Calculated properties

## SrAu2(SO4)4 [C2/m, monoclinic]
r²SCAN results
elastic stiffness constant C44: 23.5 GPa
elastic stiffness constant C55: 15.8 GPa
elastic stiffness constant C66: 12.6 GPa
elastic stiffness constant C15: 9.3 GPa
elastic stiffness constant C25: 10.1 GPa
elastic stiffness constant C35: 12.2 GPa

## MoSbO5 [P21/c, monoclinic]
r²SCAN+U results
hole mass 19° off the a-axis: 9.8 mₑ
hole effective mass along b: 17 mₑ
m_h at 19° to the (001) plane normal: 18 mₑ

## MgHgSe2 [Cm, monoclinic]
r²SCAN+rVV10 results
mean Mg Bader volume: 6.5 Å3
mean Hg Bader volume: 26.1 Å3
mean Se Bader volume: 33.6 Å3

## La2Pd5Pt [Pbam, orthorhombic]
r²SCAN results
L*: 77
redness (a*): -1
CIE 1976 b* coordinate: 0.00
chroma C*: 1